Calculated properties

ωB97M-V/C-PCM//B3LYP-D4 run on the aqueous cleavage of the Ge-O bond of Ge(OH)3-OGe(OH)3 (a cluster model of GeO2) by Cl⁻, 3 further explicit waters, etchant at 1 mol/L, associative path (remark: this method missed its lab check) finished: G_rel of the reactant complex (RC) at 25 °C, with the infinitely separated reactants set to zero = -1.4 kJ mol⁻¹, activation free energy from the separated reactants to the first transition state (Ge–Cl bond formation) at 25 °C = 14.6 kJ mol⁻¹, G(adduct intermediate) − G(separated reactants) at 25 °C = 9.0 kJ mol⁻¹, free energy of the second transition state (Ge–O bond breaking) relative to the isolated reactants at 25 °C = 72.2 kJ mol⁻¹, ΔG of the product complex vs. separated reactants (25 °C) = 15.5 kJ mol⁻¹
RPBE//rev-vdW-DF2 run on step in which adsorbed Ni(C2H5)Cl and adsorbed H react to give adsorbed NiCl and adsorbed C2H6 on Ni(111) (remark: the saddle is only one stage's, and another may be higher; DFT didn't follow the whole path) finished: E_act vs. separately adsorbed reactants = 0.28 eV
r2SCAN-D4//ωB97X-D3(BJ) run on gaseous NHEt, name: ethylaminyl radical (remark: this method's mean absolute error is over its lab check's limit) finished: electron affinity (adiabatic) = 0.41 eV
scalar-relativistic PBE0 run on an isolated pair of neutral Al and Hf atoms, lowest electronic state found, head-on collision, by centre-of-mass energy (remark: not checked against measurements) finished: internuclear separation at closest approach for E = 300 eV = 0.774 Å, internuclear separation at closest approach for E = 1000 eV = 0.547 Å, internuclear separation at closest approach for E = 3000 eV = 0.3795 Å
r2SCAN-D4//PBE0-D3(BJ) run on the gas-phase reaction TiCp2Cl2 + SiH4 → TiCp2HCl + SiH3Cl (remark: not checked against measurements) finished: enthalpy of reaction at 298 K = 37.9 kJ mol⁻¹
HSE06-D3(BJ)//r2SCAN+rVV10 with a ωB97M-V cluster correction run on Si(001)-(2×1) with spectator H adatoms and a single C atom in the closest equivalent top-layer site without a direct bond to the reaction site, reaction SiH2Cl2(g) → SiH2Cl* + Cl* (dissociative adsorption) at the two atoms of one dimer (bare Si and bare Si), cell cross-section 2.36 nm² parallel to the surface (remark: r2SCAN+rVV10 missed its lab check on barriers) finished: transition-state energy relative to the adsorbed state = 0.17 eV, apparent activation energy (TS relative to the separated reactants) = -0.40 eV, Ea,rev = 2.08 eV, overall energy barrier (largest rise from any state to a later one) = 0.17 eV
rev-vdW-DF2 run on pseudomorphic Fe overlayer on Pd(111) (remark: the same calculation in r2SCAN+rVV10 missed its lab check on wetting) finished: wetting energy per atom for monolayer 1 (relative to unstrained bulk metal, negative if wetting is favorable) = 0.39 eV, difference in surface energy between the 1 ML-covered and clean substrate, film atoms referenced to the bulk metal = 0.94 J m-2, binding energy per atom of the first monolayer relative to free atoms (positive = bound) = 4.64 eV, energy per atom for the first ML to go subsurface, under the outermost substrate layer = -0.71 eV
LAK on r2SCAN geometries run on amorphous In-Ga-Zn-O (In:Ga:Zn = 1:1:2), In atom (bonded to 5 O; 2.95 Å from the defect) at interstitial H (charge -1; as H on metal; nearest metals Ga at 1.6 Å, Zn at 1.9 Å, Zn at 2.3 Å, In at 3.0 Å and Zn at 3.2 Å) (remark: such values missed their lab check, which had only other elements; a learned potential made the glass; usually not the lowest form at this charge; includes a lasting rearrangement of the glass) finished: quadrupole coupling constant C_Q of ¹¹⁵In = -126 MHz
transition-state theory on r2SCAN+rVV10 run on amorphous SiO2 with 4.1 OH per nm², reaction CF3COOH → O2CCF3* + H* (opening one of the surface's Si-O bonds), 1.45 nm² cell, gas at 10 Pa (remark: this method missed its lab check on sticking probabilities; a lower path may exist; one patch of a glass that a learned potential made; the product can fall back, so it assumes a further step that takes 1 s; the slab has a lower form; with estimated vibrations) finished: log10 of the net rate per site in s⁻¹ at 150 °C, ignoring competing reactions = -7.9, log10 of the net rate per site in s⁻¹ at 250 °C, ignoring competing reactions = -9.0, log10 of the net rate per site in s⁻¹ at 350 °C, ignoring competing reactions = -10.0, log10 of the net rate per site in s⁻¹ at 450 °C, ignoring competing reactions = -10.7
rev-vdW-DF2 run on adsorbed CH3C(CH2)(CH3)NH2 on Cu(111) finished: shortest interfacial C–Cu bond, adsorbate C to surface Cu = 2.02 Å, shortest interfacial N–Cu bond, adsorbate N to surface Cu = 2.09 Å, longest carbon-carbon bond length in the adsorbate = 1.54 Å, intramolecular C–N bond length of the adsorbed species = 1.50 Å
B2GP-PLYP-D3(BJ)//ωB97X-D3(BJ) run on gas-phase dissociative electron attachment e⁻ + Ir(MeCp) → Ir + MeCp⁻ (remark: not checked against measurements; includes a large, rough spin-orbit shift) finished: thermodynamic threshold (T = 0 K) = 1.39 eV
r2SCAN+rVV10 run on (100) face of ZnCl2 in the δ phase, top Zn atom (originally bonded to 4 Cl) carrying 1 HCOO (the surface has 1 Cl fewer), simulation cell with a 1.82 nm² cross-section parallel to the surface finished: q_Bader(Zn) = 1.25 e, summed ligand Bader charge = -0.69 e, Δz(Zn), outward positive = 0.25 Å, length of the shortest bond between Zn and a surface atom = 2.28 Å, number of remaining Zn–surface bonds = 3
r2SCAN+rVV10//rev-vdW-DF2 run on bond-breaking step that turns adsorbed SiH3 into adsorbed SiH2 plus hydrogen adatom on Ni/Si-terminated NiSi(111) (remark: not checked against measurements) finished: energy change of the surface reaction, each species adsorbed on its own = -0.56 eV
r2SCAN+rVV10 run on Cu_5 supported on single-layer h-BN, non-reacted adsorption configuration (remark: this method missed its lab check; the flat form may be barely stable, or a saddle; the flat form isn't level) finished: energy of the heaped or upright form less the flat-lying form = -0.23 eV
rev-vdW-DF2//r2SCAN+rVV10 run on mixed H/Br-terminated Si(100)-(2×1), made from the one-H-per-dimer-atom surface by replacing 1.7 H per nm² with Br, removal of one surface atom as SiBr(g), simulation cell with a 1.18 nm² cross-section parallel to the surface (remark: not checked against measurements; an upper bound) finished: E_removal (easiest site found, any ligands from the surface) = 5.92 eV
r2SCAN+rVV10 run on uncovered (110) face of tungsten, C atom (in C5H5Ru; bonded to H, 2 C and Ru; one of 5 alike) of the adsorbed product of the step RuCp2 → Ru(C5H5)* + C5H5*, at a coverage of 0.88/nm² (remark: the product may have lower forms) finished: bond distance R(C–H) = 1.08 Å, min. C-C bond distance = 1.42 Å, longest C–C bond = 1.43 Å, bond distance R(C–Ru) = 2.32 Å, Δz above the uppermost heavy atom of the adsorbate-free surface = 3.8 Å
r2SCAN ΔSCF on r2SCAN+rVV10 geometries run on Ir(111)-(2×2) with 0.25 ML of O in fcc sites, S atom (bonded to H and C, and to Ir of the surface) of intact adsorbed EtSH, at a coverage of 0.98/nm² (remark: its lab check passed, but had no case like this) finished: EB(S 2p3/2) (EF = 0, calibrated to one experimental line) = 163.48 eV
harmonic transition-state theory on rev-vdW-DF2 run on the reaction CHOH* → HCO* + H* on Si-terminated tetragonal WSi2(112) (remark: this method missed its lab check on barriers) finished: log10 of the backward rate constant in site⁻¹ s⁻¹ at 300 °C and unit coverages = 1.6
ωB97M-V/SMD//B3LYP-D4 run on aq. reaction producing CH3COOH + GeH2(OH)(SiH3) from CH3C(O)OOH + SiH3(GeH3), non-ionized species at 1 mol·L⁻¹ in pure water, solvent not modeled explicitly (remark: checked against only a few measurements) finished: reaction Gibbs energy ΔrG at 25 °C = -354.8 kJ mol⁻¹, electronic energy change of the reaction = -362.2 kJ mol⁻¹
optB88-vdW//r2SCAN+rVV10 run on AlN(0001) with three NH2 and one NH3 per four surface Al atoms, reaction N-H* + MoOCl4 → N-MoCl4(OH)*, cell footprint 1.00 nm² (remark: r2SCAN+rVV10 missed its lab check on barriers; other bonds change too; the polar slab has an unscreened field) finished: apparent barrier (transition state vs. separated reactants) = 0.28 eV
PBEsol ΔSCF on r2SCAN+rVV10 geometries run on hydroxylated monoclinic ZrO2 (-111) facet with 4.5 μ-OH groups per nm², F atom (bonded to Zr of the surface; F-surface Zr 2.20 Å) of reacted NF3 (split into NO (with O from the slab, with no bond to the surface) and 3 × F (on Zr)), at a coverage of 0.75/nm² (remark: its lab check passed, but had no case like this; other products may be lower; less sure, as electrons probably drifted into a level that the hole pulls down) finished: BE(F 1s) relative to E_vac of the surface prior to adsorption (single-line experimental calibration) = 688.82 eV
dielectric-dependent range-separated hybrid r2SCAN run on Cl_Se in free-standing monolayer 1T-HfSe2 finished: most stable charge state for EF at midgap = 1 e, highest thermodynamically stable charge state = 1 e, most negative stable charge state = 0.00 e
r²SCAN run on amorphous In-Ga-Zn oxide (In:Ga:Zn = 2:1:1), O atom (bonded to 3 In and 1 Zn; 3.36 Å from the defect) at an O vacancy (charge +2; the missing O was bonded to 3 In and 1 Zn; nearest metals In at 2.4 Å, Zn at 2.5 Å, In at 2.6 Å, In at 2.6 Å and In at 3.4 Å) (remark: such values missed their lab check; a learned potential made the glass) finished: electric quadrupole coupling constant C_Q of the O-17 nucleus = -2.96 MHz, quadrupolar asymmetry = 0.79
optB88-vdW//rev-vdW-DF2 run on the reaction RhF5* → RhF4* + F* on Si-terminated MnP-type RhSi(011) (axes b < a < c) (remark: this method puts whole depositions too far uphill) finished: energy change of the surface reaction, each species adsorbed on its own = -2.30 eV
BEEF-vdW on rev-vdW-DF2 geometries run on bare rutile SnO2(110), ordered monolayer of the phosphonic acid C18H39O3P (R-PO(OH)2 → RPO3H* + H*, R = octadecyl, H* on a surface anion) (remark: not checked against measurements; sensitive to the slab's thickness; a small difference, which magnifies errors; at one density or more, a proton has passed between the heads, so the equation gives their average form; at one density or more, protons moved, so the layer isn't quite the equation's product) finished: grafting energy per additional molecule between grafting densities of 2.33 and 3.11 nm⁻² (negative = favourable) = -2.8 eV
HSE06 on r2SCAN geometries run on amorphous In-Ga-Zn oxide (In:Ga:Zn = 2:1:2), O atom (bonded to 2 In, 1 Ga and 1 Zn; 2.67 Å from the defect) at an O vacancy holding one H (charge -1; as H on metal; the missing O was bonded to 2 Ga and 1 Zn; nearest metals Zn at 1.7 Å, Ga at 1.8 Å, Ga at 2.6 Å, Zn at 2.9 Å and In at 3.2 Å) (remark: such values missed their lab check; a learned potential made the glass; it may ionize in a larger cell; metals trap two of the electrons, and in HSE06 such forms are almost never as stable as charge +1; includes a lasting rearrangement of the glass) finished: electric quadrupole coupling constant C_Q of the O-17 nucleus = 2.52 MHz
r²SCAN run on MoPt2-type VNi2 (remark: not checked against measurements) finished: V s contribution to the projected density of states at the Fermi level = 3 %, V p-orbital share of the PDOS at EF = 1 %, V d-orbital share of the PDOS at EF = 43 %, Ni s contribution to the projected density of states at the Fermi level = 2 %, Ni p-orbital share of the PDOS at EF = 4 %, Ni d-orbital share of the PDOS at EF = 48 %
HSE06 on r2SCAN geometries run on amorphous Ga-Zn-O with Ga:Zn = 1:5, O atom (neighbours Zn at 1.94 Å (which has 3 O), Zn at 1.97 Å (4 O), Zn at 2.05 Å (4 O), Zn at 2.14 Å (4 O); 2.52 Å from the defect) at interstitial H (charge 0; as H on metal; nearest metals Zn at 1.7 Å, Zn at 1.7 Å, Zn at 2.4 Å, Ga at 3.0 Å and Ga at 3.3 Å) (remark: a learned potential made the glass; this form is never the stable one in HSE06) finished: s-projected atomic spin population (PAW sphere) = 0.005 electrons, np↑ − np↓ within the atomic PAW sphere = 0.162 electrons
r2SCAN with semicore states run on amorphous In-Ga-Zn-O (In:Ga:Zn = 1:3:2), Ga atom (bonded to 4 O at 1.79 to 1.91 Å), sample 1, generated by quenching, no defect introduced (remark: such values missed their lab check; a learned potential made the glass) finished: gallium-71 quadrupolar coupling C_Q = 18.2 MHz
a mean-field microkinetic model on optB88-vdW//rev-vdW-DF2 (worse than guessing on published processes) run on thermal ALD cycle TaF5 → purge → SiH3N(CH3)2 → purge for TaSi2 on the Si-terminated (10-12) surface of TaSi2, doses: 10 Pa for 2 s then 100 Pa for 10 s, with 5 s purges (remark: this model missed its lab check; some by-products' volatility is assumed; saturation is unsure, as dense layers rebuild the surface; no growth of TaSi2, with solid Si3N4 favoured; that may be false, as this functional puts deposition too far uphill; not yet steady) finished: net Si loading per cycle at T = 100 °C = 0.00 atoms/nm², net Ta loading per cycle at T = 100 °C = 0.00 atoms/nm²
HISS run on H interstitial defect in a low-density amorphous InGaZnO4 network (5.53 g cm⁻³), Δμ = 0 relative to ½H2, EF = CBM, sample 4 with 168 atoms (remark: a learned potential made the glass; not checked against measurements; corrected for the glass's own relaxation) finished: formation energy at the most stable site in charge state +1 = -0.58 eV
a collision-limit estimate on ωB97M(2)//PBE0-D3(BJ) run on gas-phase reaction ReCp(CO)2(PMe3) → ReCp(CO)2 + PMe3 (remark: not checked against measurements) finished: upper-limit estimate of log10(k∞ / s⁻¹) at T = 200 °C = -14.7, upper-limit estimate of log10(k∞ / s⁻¹) at T = 300 °C = -8.7, upper-limit estimate of log10(k∞ / s⁻¹) at T = 400 °C = -4.6